compound; system; functional; remark; initial-state ΔEB(O 1s), defective minus perfect crystal, for a single atom 3.1 Å from the defect centre (lower signed value of 2 site types there) [eV]; initial-state O 1s core-level shift (CLS, binding-energy scale) from pristine bulk for one atom in the shell 3.1 Å from the defect center, higher in value of the shell's 2 site classes [eV]; initial-state O 1s core-level shift ΔEB with respect to the perfect crystal for the atom at 3.5 Å from the defect centre [eV]; initial-state ΔEB(O 1s), defective minus perfect crystal, for a single atom 3.9 Å from the defect centre (lower signed value of 2 site types there) [eV]; initial-state O 1s core-level shift (CLS, binding-energy scale) from pristine bulk for one atom in the shell 3.9 Å from the defect center, higher in value of the shell's 2 site classes [eV]
m-hafnia; N_{O}-Sr_{Hf}, -1 charge state, on the oxygen site with 3 hafnium neighbors between 2.04 and 2.14 Å; DFT-r2SCAN; such values missed their lab check; -0.60; -0.51; -0.26; -0.71; -0.65